(111)-oriented bixbyite-phase Y2O3 with HBr adsorbed on its previously bare surface at an areal density of 6.2 nm⁻², simulation cell with a 1.94 nm² cross-section parallel to the surface
functional: r2SCAN+rVV10
remark: a rebuilt layer, which a real surface needn't reach
valence-band maximum (VBM) of the upper half-slab on the absolute vacuum scale: -7.13 eV
E_CBM − E_vac for the slab's top half: -2.71 eV

rearranged form of fluorinated α-Al2O3(1-102), with terminal F and bridging F, simulation cell with a 1.22 nm² cross-section parallel to the surface
functional: r2SCAN+rVV10
valence-band maximum (VBM) of the upper half-slab on the absolute vacuum scale: -8.48 eV
E_CBM − E_vac for the slab's top half: -2.03 eV